Simulation summary

r²SCAN+rVV10 run on Ta2MoN5 (Cmcm) finished: computed VBM–CBM gap = 0.00 eV